First-principles data

- the reaction CHC* → C2* + H* on Mo(321): rev-vdW-DF2 (remark: not checked against measurements) reaction energy at infinite separation of the adsorbed species -0.21 eV
- bare Ru(0001), reaction [CH3O3S]* + HfCl4 → Cl* + [CH3O3S]HfCl3* at a full inhibitor layer of methanesulfonic acid (bound by MeSO3H → CH3SO3* + ½ H2; 5.7 per nm²), 1.57 nm² cell: r2SCAN+rVV10 (remark: not checked against measurements) energy of the adsorbed products relative to the separated reactants -0.91 eV
- dissociation of adsorbed CH3C into adsorbed CH3 and adsorbed atomic carbon on the Si-terminated (111) surface of C54 TiSi2: r2SCAN+rVV10//rev-vdW-DF2 (remark: not checked against measurements; the surface itself rearranges) reaction energy at infinite separation of the adsorbed species -0.09 eV
- Si(111) capped by a monolayer of H, one on each topmost Si, etch step (*Si)2SiH2 + H(g) → (*Si)SiH3 + *Si• (H• breaking the Si-Si back bond; once the site has reacted with 1 H2), simulation cell with a 1.15 nm² cross-section parallel to the surface: HSE06-D3(BJ)//r2SCAN+rVV10 with a CCSD(T) cluster correction (remark: not checked against measurements) reaction energy ΔEr from the isolated reactants to the product -1.23 eV